DFT results

Calculations on O on the P site (O_P) in hexagonal Ba3(BO3)P [P6_3/mmc] with DD-RSH-CAM yield a transition level ε(+1/0) measured from the VBM of 1.65 eV, a transition level ε(+1/0) measured down from the CBM of 1.23 eV, a transition level ε(0/-1) measured from the VBM of 2.29 eV and a transition level ε(0/-1) measured down from the CBM of 0.59 eV.

With HSE06 hybrid DFT, we obtain for Ga vacancy in MgGa2GeN4 [I-42m] a transition level ε(-2/-3) measured from the VBM of 2.62 eV and a transition level ε(-2/-3) measured down from the CBM of 0.81 eV.